Relaxed structures from a DFT study of these cases:
- the reaction Ni* + Htfac(g) → Ni(tfac)* + 0.5 H2(g) (tfac = trifluoroacetylacetonate) at the added Ni atom (originally bonded to 3 Ni) on Ni(111) with an adatom
- the reaction Ni(tfac)* → Ni(tfac)(g) (tfac = trifluoroacetylacetonate) at the added Ni atom (originally bonded to 3 Ni) on Ni(111) with an adatom
- the reaction Ni* + Htfac(g) → Ni(tfac)(g) + 0.5 H2(g) (tfac = trifluoroacetylacetonate) at the added Ni atom (originally bonded to 3 Ni) on Ni(111) with an adatom
- the etch reaction Ni(s) + Htfac(g) → Ni(tfac)(g) + 0.5 H2(g) (tfac = trifluoroacetylacetonate) of bulk Ni (Fm-3m)
- the added Ni atom (originally bonded to 3 Ni) carrying 1 tfac (tfac = trifluoroacetylacetonate) on Ni(111) with an adatom

They can include metastable forms and reference structures, such as a clean host or a free molecule. Learned potentials proposed many of the starting structures, and made any amorphous part.

A slab (C5F3H4Ni76O2, net moment 57.3 μB), relaxed in r2SCAN+rVV10 with the first 25 atoms held:
90
Lattice="12.2514 0 0 6.1257 10.61 0 0 0 25" pbc="T T F"
Ni 1.225 0.707 6
Ni 3.675 0.707 6
Ni 6.126 0.707 6
Ni 8.576 0.707 6
Ni 11.026 0.707 6
Ni 2.45 2.829 6
Ni 4.901 2.829 6
Ni 7.351 2.829 6
Ni 9.801 2.829 6
Ni 12.251 2.829 6
Ni 3.675 4.951 6
Ni 6.126 4.951 6
Ni 8.576 4.951 6
Ni 11.026 4.951 6
Ni 13.477 4.951 6
Ni 4.901 7.073 6
Ni 7.351 7.073 6
Ni 9.801 7.073 6
Ni 12.251 7.073 6
Ni 14.702 7.073 6
Ni 6.126 9.195 6
Ni 8.576 9.195 6
Ni 11.026 9.195 6
Ni 13.477 9.195 6
Ni 15.927 9.195 6
Ni 8.562 3.527 7.942
Ni 2.448 1.413 7.978
Ni 4.903 1.409 7.967
Ni 7.352 1.411 7.975
Ni 9.824 1.438 8.02
Ni 12.232 1.427 7.993
Ni 3.674 3.536 7.982
Ni 6.126 3.533 7.971
Ni 11.044 3.533 7.971
Ni 13.46 3.54 7.978
Ni 4.903 5.658 7.98
Ni 7.353 5.659 7.976
Ni 9.812 5.687 7.97
Ni 12.24 5.655 8.006
Ni 14.697 5.659 7.984
Ni 11.024 7.749 8.028
Ni 6.125 7.78 7.981
Ni 8.58 7.785 7.963
Ni 13.474 7.777 7.987
Ni 15.926 7.783 7.973
Ni 7.349 9.905 7.985
Ni 9.805 9.895 7.982
Ni 12.249 9.894 7.98
Ni 14.704 9.911 7.98
Ni 17.151 9.909 7.98
Ni 9.747 4.225 9.789
Ni 1.251 2.1 9.937
Ni 2.475 4.235 9.946
Ni 4.902 -0.001 9.957
Ni 9.806 0.009 9.967
Ni 12.248 0 9.955
Ni 3.688 2.111 9.952
Ni 6.122 2.123 9.955
Ni 8.549 2.118 9.955
Ni 4.91 4.243 9.957
Ni 12.28 4.249 10.042
Ni 7.337 4.255 9.972
Ni 3.693 6.375 9.952
Ni 6.123 6.366 9.971
Ni 8.527 6.397 9.952
Ni 13.502 6.386 9.973
Ni 7.348 8.491 9.956
Ni 9.786 8.491 9.97
Ni 12.251 8.495 9.96
Ni 14.714 8.505 9.957
Ni 17.151 8.497 9.956
Ni 8.58 10.604 9.962
Ni 13.475 10.608 9.959
Ni 11.042 2.178 10.121
Ni 11.003 6.332 10.143
Ni 9.173 5.035 11.804
C 11.951 4.541 11.942
C 11.571 3.111 12.047
O 11.024 5.542 12.011
H 12.415 2.479 12.317
F 13.574 6.186 12.512
C 10.341 2.681 12.667
F 14.195 4.108 12.682
O 9.311 3.405 12.795
C 13.138 4.937 12.808
H 11.1 0.678 12.961
H 9.329 0.853 13.097
C 10.291 1.323 13.304
F 12.804 4.947 14.108
H 10.371 1.451 14.388

A slab (C5F3H4Ni76O2, net moment 56.9 μB), relaxed in r2SCAN+rVV10 with the first 25 atoms held:
90
Lattice="12.2514 0 0 6.1257 10.61 0 0 0 25" pbc="T T F"
Ni 1.225 0.707 6
Ni 3.675 0.707 6
Ni 6.126 0.707 6
Ni 8.576 0.707 6
Ni 11.026 0.707 6
Ni 2.45 2.829 6
Ni 4.901 2.829 6
Ni 7.351 2.829 6
Ni 9.801 2.829 6
Ni 12.251 2.829 6
Ni 3.675 4.951 6
Ni 6.126 4.951 6
Ni 8.576 4.951 6
Ni 11.026 4.951 6
Ni 13.477 4.951 6
Ni 4.901 7.073 6
Ni 7.351 7.073 6
Ni 9.801 7.073 6
Ni 12.251 7.073 6
Ni 14.702 7.073 6
Ni 6.126 9.195 6
Ni 8.576 9.195 6
Ni 11.026 9.195 6
Ni 13.477 9.195 6
Ni 15.927 9.195 6
Ni 7.313 5.646 7.946
Ni 9.837 5.646 7.942
Ni 8.575 7.813 7.95
Ni 2.451 1.416 7.975
Ni 4.9 1.416 7.979
Ni 7.351 1.416 7.977
Ni 9.802 1.416 7.978
Ni 12.252 1.413 7.983
Ni 3.677 3.548 7.978
Ni 6.119 3.539 7.963
Ni 8.576 3.537 7.978
Ni 11.034 3.538 7.961
Ni 13.476 3.548 7.975
Ni 4.925 5.674 8.027
Ni 12.228 5.674 8.022
Ni 14.702 5.664 7.987
Ni 6.142 7.772 8.022
Ni 11.001 7.772 8.031
Ni 13.468 7.777 7.983
Ni 15.933 7.779 7.986
Ni 7.356 9.888 7.983
Ni 9.799 9.884 7.988
Ni 12.247 9.897 7.978
Ni 14.702 9.899 7.971
Ni 17.157 9.896 7.985
Ni 8.581 6.336 9.706
Ni 2.455 0.046 9.943
Ni 4.911 0.018 9.939
Ni 9.796 4.193 9.946
Ni 9.79 0.001 9.953
Ni 12.246 0.019 9.951
Ni 3.679 2.132 9.957
Ni 6.129 2.125 9.954
Ni 8.575 2.11 9.971
Ni 11.023 2.127 9.954
Ni 13.478 2.134 9.955
Ni 2.45 4.245 9.958
Ni 4.907 4.233 9.968
Ni 7.357 4.194 9.951
Ni 12.248 4.232 9.965
Ni 3.672 6.362 9.968
Ni 13.477 6.366 9.968
Ni 12.263 8.497 9.958
Ni 14.694 8.489 9.957
Ni 17.134 8.491 9.979
Ni 13.48 10.609 9.953
Ni 10.98 6.345 10.138
Ni 7.35 8.504 10.067
Ni 9.779 8.507 10.099
Ni 6.182 6.348 10.152
Ni 8.583 5.445 11.725
O 7.088 6.655 12.047
C 7.333 7.985 11.974
C 8.676 8.57 11.963
O 10.118 6.595 12.071
C 9.953 7.919 12.103
H 8.688 9.603 12.303
H 12.034 8.312 12.467
F 5.062 8.396 12.565
H 10.983 9.732 12.699
F 6.43 10.075 12.738
C 11.054 8.651 12.822
C 6.339 8.734 12.852
H 10.994 8.408 13.889
F 6.532 8.438 14.148

A slab (C5F3H4Ni76O2, net moment 57.4 μB), relaxed in r2SCAN+rVV10 with the first 25 atoms held:
90
Lattice="12.2514 0 0 6.1257 10.61 0 0 0 25" pbc="T T F"
Ni 1.225 0.707 6
Ni 3.675 0.707 6
Ni 6.126 0.707 6
Ni 8.576 0.707 6
Ni 11.026 0.707 6
Ni 2.45 2.829 6
Ni 4.901 2.829 6
Ni 7.351 2.829 6
Ni 9.801 2.829 6
Ni 12.251 2.829 6
Ni 3.675 4.951 6
Ni 6.126 4.951 6
Ni 8.576 4.951 6
Ni 11.026 4.951 6
Ni 13.477 4.951 6
Ni 4.901 7.073 6
Ni 7.351 7.073 6
Ni 9.801 7.073 6
Ni 12.251 7.073 6
Ni 14.702 7.073 6
Ni 6.126 9.195 6
Ni 8.576 9.195 6
Ni 11.026 9.195 6
Ni 13.477 9.195 6
Ni 15.927 9.195 6
Ni 8.557 3.531 7.946
Ni 2.444 1.424 7.974
Ni 4.896 1.422 7.976
Ni 7.343 1.419 7.969
Ni 9.796 1.425 7.984
Ni 12.251 1.421 7.975
Ni 3.669 3.541 7.98
Ni 6.118 3.536 7.956
Ni 11.056 3.544 7.967
Ni 13.45 3.555 8.017
Ni 4.91 5.659 7.979
Ni 7.379 5.669 8.029
Ni 9.814 5.671 7.968
Ni 12.241 5.658 7.99
Ni 14.702 5.659 7.976
Ni 6.133 7.776 7.986
Ni 8.578 7.753 8.015
Ni 11.024 7.769 7.988
Ni 13.476 7.783 7.977
Ni 15.933 7.782 7.973
Ni 7.353 9.898 7.981
Ni 9.798 9.9 7.981
Ni 12.249 9.904 7.983
Ni 14.7 9.908 7.975
Ni 17.154 9.906 7.982
Ni 9.783 4.188 9.795
Ni 11.029 2.108 9.948
Ni 7.3 4.225 9.947
Ni 13.514 6.381 9.934
Ni 0.001 0.001 9.959
Ni 2.44 0.018 9.956
Ni 4.903 0.024 9.95
Ni 7.359 0.015 9.956
Ni 9.799 0.006 9.958
Ni 3.666 2.129 9.955
Ni 6.117 2.124 9.961
Ni 8.556 2.122 9.979
Ni 13.47 2.129 9.966
Ni 4.897 4.246 9.952
Ni 2.454 4.25 9.955
Ni 3.684 6.374 9.96
Ni 6.122 6.368 9.979
Ni 11.044 6.407 10.041
Ni 4.903 8.493 9.959
Ni 7.344 8.495 9.962
Ni 9.803 8.524 9.966
Ni 12.274 8.514 9.951
Ni 14.719 8.5 9.952
Ni 12.212 4.287 10.117
Ni 8.604 6.338 10.146
Ni 8.789 4.145 11.809
C 10.645 6.265 11.944
C 11.67 5.194 12.04
O 9.309 5.992 12.017
H 12.649 5.588 12.31
F 10.081 8.492 12.567
C 11.399 3.926 12.675
F 12.186 7.957 12.668
O 10.247 3.423 12.811
C 10.933 7.475 12.821
H 13.506 3.539 12.969
H 12.44 2.115 13.11
C 12.536 3.182 13.313
F 10.792 7.168 14.122
H 12.468 3.319 14.397

A slab (C5F3H4Ni76O2, net moment 57.4 μB), relaxed in r2SCAN+rVV10 with the first 25 atoms held:
90
Lattice="12.2514 0 0 6.1257 10.61 0 0 0 25" pbc="T T F"
Ni 1.225 0.707 6
Ni 3.675 0.707 6
Ni 6.126 0.707 6
Ni 8.576 0.707 6
Ni 11.026 0.707 6
Ni 2.45 2.829 6
Ni 4.901 2.829 6
Ni 7.351 2.829 6
Ni 9.801 2.829 6
Ni 12.251 2.829 6
Ni 3.675 4.951 6
Ni 6.126 4.951 6
Ni 8.576 4.951 6
Ni 11.026 4.951 6
Ni 13.477 4.951 6
Ni 4.901 7.073 6
Ni 7.351 7.073 6
Ni 9.801 7.073 6
Ni 12.251 7.073 6
Ni 14.702 7.073 6
Ni 6.126 9.195 6
Ni 8.576 9.195 6
Ni 11.026 9.195 6
Ni 13.477 9.195 6
Ni 15.927 9.195 6
Ni 8.594 3.529 7.945
Ni 2.456 1.423 7.974
Ni 4.9 1.42 7.975
Ni 7.356 1.424 7.984
Ni 9.808 1.417 7.969
Ni 12.256 1.421 7.976
Ni 6.096 3.543 7.967
Ni 11.033 3.535 7.956
Ni 13.483 3.54 7.981
Ni 3.702 3.554 8.018
Ni 4.911 5.656 7.99
Ni 7.338 5.669 7.967
Ni 9.772 5.668 8.029
Ni 12.241 5.657 7.979
Ni 14.701 5.658 7.976
Ni 6.128 7.769 7.986
Ni 8.573 7.752 8.016
Ni 11.018 7.775 7.986
Ni 13.47 7.78 7.973
Ni 15.927 7.782 7.976
Ni 7.354 9.898 7.984
Ni 9.798 9.897 7.981
Ni 12.249 9.905 7.982
Ni 14.703 9.906 7.975
Ni 17.154 9.903 7.983
Ni 7.37 4.188 9.796
Ni 6.123 2.106 9.947
Ni 9.85 4.222 9.949
Ni 15.89 6.379 9.934
Ni 2.46 0.016 9.957
Ni 4.9 0 9.959
Ni 7.352 0.004 9.958
Ni 9.792 0.012 9.956
Ni 12.248 0.022 9.951
Ni 1.234 2.126 9.955
Ni 3.681 2.127 9.966
Ni 8.595 2.118 9.98
Ni 11.034 2.122 9.962
Ni 12.254 4.244 9.952
Ni 14.698 4.248 9.955
Ni 6.107 6.404 10.037
Ni 11.029 6.366 9.979
Ni 13.469 6.373 9.962
Ni 7.347 8.522 9.969
Ni 9.808 8.493 9.963
Ni 12.248 8.491 9.959
Ni 14.684 8.498 9.951
Ni 17.129 8.512 9.951
Ni 4.942 4.286 10.118
Ni 8.545 6.337 10.148
Ni 8.366 4.15 11.809
C 6.492 6.247 11.941
C 5.48 5.163 12.046
O 7.832 5.988 12.018
H 4.497 5.547 12.315
F 7.033 8.48 12.56
C 5.766 3.901 12.686
F 4.932 7.926 12.654
O 6.924 3.41 12.82
C 6.189 7.455 12.814
H 3.665 3.484 12.971
H 4.752 2.078 13.131
C 4.638 3.145 13.324
F 6.327 7.156 14.117
H 4.697 3.293 14.407

A slab (C5F3H4Ni76O2, net moment 58.3 μB), relaxed in r2SCAN+rVV10 with the first 25 atoms held:
90
Lattice="12.2514 0 0 6.1257 10.61 0 0 0 25" pbc="T T F"
Ni 1.225 0.707 6
Ni 3.675 0.707 6
Ni 6.126 0.707 6
Ni 8.576 0.707 6
Ni 11.026 0.707 6
Ni 2.45 2.829 6
Ni 4.901 2.829 6
Ni 7.351 2.829 6
Ni 9.801 2.829 6
Ni 12.251 2.829 6
Ni 3.675 4.951 6
Ni 6.126 4.951 6
Ni 8.576 4.951 6
Ni 11.026 4.951 6
Ni 13.477 4.951 6
Ni 4.901 7.073 6
Ni 7.351 7.073 6
Ni 9.801 7.073 6
Ni 12.251 7.073 6
Ni 14.702 7.073 6
Ni 6.126 9.195 6
Ni 8.576 9.195 6
Ni 11.026 9.195 6
Ni 13.477 9.195 6
Ni 15.927 9.195 6
Ni 2.45 1.408 7.97
Ni 4.901 1.411 7.978
Ni 7.37 1.428 8.008
Ni 9.782 1.428 8.009
Ni 12.251 1.411 7.978
Ni 3.675 3.534 7.976
Ni 6.122 3.534 7.963
Ni 8.576 3.523 7.987
Ni 11.03 3.533 7.964
Ni 13.477 3.534 7.975
Ni 4.906 5.661 7.983
Ni 7.353 5.666 7.974
Ni 9.799 5.666 7.975
Ni 12.247 5.661 7.983
Ni 14.702 5.658 7.981
Ni 6.127 7.779 7.979
Ni 8.576 7.772 7.981
Ni 11.025 7.779 7.978
Ni 13.476 7.781 7.977
Ni 15.928 7.781 7.977
Ni 7.352 9.896 7.982
Ni 9.8 9.896 7.982
Ni 12.252 9.905 7.981
Ni 14.702 9.905 7.978
Ni 17.152 9.905 7.98
Ni 6.098 2.119 9.946
Ni 11.053 2.119 9.947
Ni 4.886 4.241 9.947
Ni 12.266 4.241 9.948
Ni 7.29 4.263 9.917
Ni 9.862 4.263 9.918
Ni 1.233 2.117 9.957
Ni 3.667 2.117 9.957
Ni 2.45 4.243 9.957
Ni 8.576 6.347 9.994
Ni 6.125 6.374 9.976
Ni 11.028 6.374 9.975
Ni 13.479 6.368 9.96
Ni 15.925 6.368 9.96
Ni 4.9 8.487 9.96
Ni 7.355 8.478 9.959
Ni 9.797 8.478 9.959
Ni 12.252 8.487 9.96
Ni 14.702 8.485 9.952
Ni 6.128 10.604 9.96
Ni 8.576 10.607 9.956
Ni 11.023 10.604 9.96
Ni 13.471 10.6 9.954
Ni 15.933 10.6 9.954
Ni 8.575 2.136 10.126
Ni 8.572 4.621 11.795
O 8.564 2.653 12.097
H 7.654 0.224 12.661
H 9.41 0.203 12.695
C 8.526 0.573 13.228
C 8.542 2.061 13.237
O 8.558 5.024 13.621
H 8.502 0.151 14.23
C 8.535 2.77 14.444
C 8.548 4.158 14.544
H 8.521 2.201 15.36
C 8.559 4.797 15.939
F 9.678 5.516 16.106
F 7.514 5.623 16.081
F 8.503 3.893 16.929
